According to DFT (r2SCAN), monoclinic AuSi₃₁ in Cm, no. 8 has an enthalpy of formation of 0.06 eV atom⁻¹. At the DFT (r2SCAN) level, sulfur in an interstitial position in hexagonal V₂GaC in P6₃/mmc, no. 194 shows a binding energy of an extra sulfur atom to the host lattice of -2.61 eV, a volume change on inserting one S atom of 19.6 Å^3 and a change in total cell magnetisation on addition of one sulfur atom of 0.00 Bohr magnetons. According to DFT (r2SCAN), monoclinic Ag₃SnAs₇ in P2₁/m, no. 11 has a shear modulus G of 25 GPa and a Young's modulus E of 65 GPa. According to DFT (r2SCAN), NaRe2O6 in Fm-3m has a magnetic moment of 0.00 μ_B/atom.